DFT results

At the r²SCAN with HSE06 band edges level, an interstitial H atom in Ca5B3O9F [Cm] (in the growth that favours it most) shows a charge-state +1 formation energy (EF at the VB maximum) of -1.48 eV and a charge-state -1 formation energy (EF at the VB maximum) of 5.46 eV.
According to r²SCAN+rVV10 with HSE06 band edges, a S substitutional on Se in gamma-GaSe (site 3a at 0 0 0.29, in the growth that favours it most) has a charge-state 0 formation energy (EF at the VB maximum) of 0.06 eV and a charge-state -2 formation energy (EF at the VB maximum) of 4.08 eV.
According to r²SCAN with HSE06 band edges, interstitial Y in Y4Al2O9 [P21/c] (in the growth that favours it most) has a charge-state +3 formation energy (EF at the VB maximum) of -9.87 eV, a charge-state +2 formation energy (EF at the VB maximum) of -4.94 eV, a charge-state +1 formation energy (EF at the VB maximum) of 0.23 eV, a charge-state 0 formation energy (EF at the VB maximum) of 5.56 eV, a charge-state -1 formation energy (EF at the VB maximum) of 11.22 eV and a charge-state -2 formation energy (EF at the VB maximum) of 17.43 eV.
According to r²SCAN with HSE06 band edges, a vacant Mg site in Mg2SiO4 [Fd-3m] (in the growth that favours it most) has a charge-state +2 formation energy (EF at the VB maximum) of 4.16 eV, a charge-state -1 formation energy (EF at the VB maximum) of 5.29 eV and a charge-state -2 formation energy (EF at the VB maximum) of 8.01 eV.